Calculated properties

tetragonal Ruddlesden-Popper Sr<sub>3</sub>Hf<sub>2</sub>O<sub>7</sub> (No. 139), +1.6% biaxial strain in the (001) plane, other dimensions held | MACE-MPA-0+D3(BJ) (machine-learned potential) | energy relative to the unstrained structure 7.916 meV per atom | direction-averaged in-plane stress σ<sub>ip</sub> (positive for tension) 5.164 GPa
Cu<sub>2</sub>InAlSe<sub>4</sub> (No. 164), +2.25% uniaxial strain along [11-20] | DFT-LDA | energy relative to the unstrained structure 1.888 meV per atom | uniaxial tensile stress (negative in compression) 1.185 GPa
Zn2SnGeO6 (C2/m), +1% uniaxial strain along [001] | r2SCAN meta-GGA | energy relative to the unstrained structure 0.752 meV per atom | uniaxial tensile stress (negative in compression) 2.414 GPa
β-cupric pyrophosphate, +1% biaxial strain in the (100) plane, other dimensions held | CHGNet 0.3.0 (machine-learned potential) (remark: not the ground state) | energy relative to the unstrained structure 1.287 meV per atom | direction-averaged in-plane stress σ<sub>ip</sub> (positive for tension) 1.627 GPa
Mn<sub>3</sub>Co<sub>3</sub>Ga<sub>2</sub>N<sub>2</sub> (No. 47), -2% biaxial strain in the (100) plane | PET-OMat-S (machine-learned potential) | energy relative to the unstrained structure 9.888 meV per atom | direction-averaged in-plane stress σ<sub>ip</sub> (positive for tension) -7.787 GPa
Cu<sub>2</sub>InAlO<sub>4</sub> (No. 12), +1% biaxial strain in the (010) plane, other dimensions held | PET-OMat-S (machine-learned potential) | energy relative to the unstrained structure 2.765 meV per atom | direction-averaged in-plane stress σ<sub>ip</sub> (positive for tension) 3.624 GPa
GeSi<sub>3</sub> (No. 156), +3% biaxial strain in the (0001) plane | DFT (PBEsol) | energy relative to the unstrained structure 23.27 meV per atom | direction-averaged in-plane stress σ<sub>ip</sub> (positive for tension) 5.599 GPa
CoNi<sub>2</sub>GeAl<sub>2</sub> (No. 99), -1.2% uniaxial strain along [110] | PET-OMat-S (machine-learned potential) | energy relative to the unstrained structure 0.831 meV per atom | uniaxial tensile stress (negative in compression) -1.792 GPa
copper indium diselenide (CuInSe<sub>2</sub>) (No. 115), +2% biaxial strain in the (001) plane, other dimensions held | r2SCAN meta-GGA | energy relative to the unstrained structure 7.395 meV per atom | direction-averaged in-plane stress σ<sub>ip</sub> (positive for tension) 2.433 GPa
W<sub>4</sub>S<sub>7</sub>Te (No. 156), -1.5% uniaxial strain along [11-20] | PET-OMAD-S+D3(BJ) (machine-learned potential) | energy relative to the unstrained structure 2.860 meV per atom | uniaxial tensile stress (negative in compression) -3.521 GPa
Zr<sub>2</sub>PtNiSn<sub>2</sub> (No. 160), -1.5% uniaxial strain along [1-100] | PET-MAD-S 1.6 (machine-learned potential) | energy relative to the unstrained structure 2.103 meV per atom | uniaxial tensile stress (negative in compression) -2.265 GPa
CaTiCo10 (P6/mmm), -4.5% biaxial strain in the (0001) plane, other dimensions held | PET-OMat-S (machine-learned potential) | energy relative to the unstrained structure 55.98 meV per atom | direction-averaged in-plane stress σ<sub>ip</sub> (positive for tension) -16.70 GPa